Simulation summary

* ScSbO4 (space group P21/c): r2SCAN ΔH$_f$ -2.6 eV/atom
* Cs2LiTaO4 (space group Fddd): r2SCANh ΔH$_f$ -2.4 eV/atom
* orthorhombic Ni$_2$RhIr$_2$ (space group Immm): r2SCAN ΔH$_f$ 0.0 eV/atom
* orthorhombic BeI$_2$ (space group Pna2$_1$): r2SCAN ΔH$_f$ -0.6 eV/atom [experiment: BeI2 (phase not stated): formation enthalpy = -192.5 kJ/mol (298.15 K)]
* cubic Li$_2$Ba$_2$(SO$_4$)$_3$ (space group P2$_1$3): HSE06 ΔH$_f$ -2.1 eV/atom
* MgZr2N3 (space group P-3m1): r2SCAN ΔH$_f$ -1.7 eV/atom
* monoclinic Cs$_2$SnTe$_3$ (space group P2$_1$/c): r2SCAN+rVV10 ΔH$_f$ -0.9 eV/atom
* rhombohedral ordered ZnGa$_{0.5}$Al$_{0.5}$ (space group R-3m): r2SCAN+rVV10 ΔH$_f$ 0.0 eV/atom
* PrNi12B6 (space group Cmc21): r2SCAN ΔH$_f$ -0.4 eV/atom
* AuTaO3 (space group R3c): r2SCAN+rVV10 ΔH$_f$ -1.9 eV/atom
* SnReO3 (space group R-3): r2SCAN+rVV10 ΔH$_f$ -1.5 eV/atom
* rhombohedral ordered W$_{0.5}$Mo$_{0.5}$O$_3$ (space group R3): r2SCAN+U ΔH$_f$ -2.0 eV/atom
* tetragonal Sc$_2$Ni$_2$SnTe (space group P-4m2): r2SCAN+rVV10 ΔH$_f$ -0.9 eV/atom
* BaMgGe (space group P4/nmm): rev-vdW-DF2 ΔH$_f$ -0.6 eV/atom
* monoclinic Y$_4$Cr$_2$NbSbO$_{14}$ (space group C2): r2SCAN+U ΔH$_f$ -3.2 eV/atom
* orthorhombic BaLaNb$_2$O$_3$N$_3$ (space group Pmc2$_1$): r2SCANh ΔH$_f$ -2.4 eV/atom
* Cs2NiTe2 (space group Pnnm): r2SCAN+rVV10 ΔH$_f$ -0.8 eV/atom
* Cu3MoO6 (space group P1): r2SCAN+U ΔH$_f$ -1.2 eV/atom
* Ba2HfNbO6 (space group Fm-3m, cubic): PBEsol ΔH$_f$ -3.2 eV/atom
* tetragonal NdPdSb$_2$ (space group P4/nmm): r2SCAN ΔH$_f$ -0.9 eV/atom
* type-II clathrate Si: r2SCAN ΔH$_f$ 0.1 eV/atom
* monoclinic TeSe$_2$ (space group C2): r2SCAN+rVV10 ΔH$_f$ 0.0 eV/atom
* Zn4MnO5 (space group I-4m2): r2SCAN+U ΔH$_f$ -1.8 eV/atom
* Hf3W2Si3B (space group P63/mcm): r2SCAN ΔH$_f$ -0.7 eV/atom